HgPbF6 (No. 147) / SevenNet-0 (machine-learned potential) / volume: 19 Å³/atom
SrMnIn3 (No. 221), under uniaxial strain of +2% in the [001] direction / vdW-DF-cx / calculated band gap: 0.0 eV
Al4As3Sb (No. 160), under uniaxial strain of +1% in the [0001] direction / HSE06 hybrid DFT / mean transverse strain: -0.195 %
Sn2SiGeO8 (I-4m2) / TASK / calculated smallest direct gap: 3.423 eV
Pd6NiBi (No. 123) / DFT (PBEsol) / volume: 15 Å³/atom
C50H48N6Se2 (No. 2) / DFT-LDA (remark: doubtful: it includes the strain energy of another functional's geometry) / energy of formation: 0.0 eV/atom
Sc4S2SeTe3 (No. 44) / MACE-MPA-0 (machine-learned potential) (remark: without LO-TO splitting) / top optical phonon: 281 cm-1
NbAs6O12 (R-3) / r2SCAN meta-GGA / density: 4.288 g/cm³ / mean distance to the nearest neighbour: 1.794 Å / lattice constant a: 10.26 Å / lattice constant c: 9.363 Å / mean distance from the As site to its 7 nearest neighbours: 2.548 Å
Ag8In3Sn (No. 160) / r2SCAN meta-GGA / density: 9.119 g/cm³ / mean distance to the nearest neighbour: 2.916 Å
W2Ir6SiGe3 (No. 107) / DFT-LDA / density of states within about 0.4 eV of the Fermi level: 0.531 states/eV per atom
BaSr2RhO5 (Immm) / OFR2 (remark: doubtful: the average over energy may be far from the value at the Fermi level itself, and can even change the other way) / density of states within about 0.2 eV of the Fermi level: 0.451 states/eV per atom
Ni12SnSi3 (P4/mmm) / DFT (PBEsol) / lowest optical phonon at the zone centre (negative if imaginary): 84.58 cm⁻¹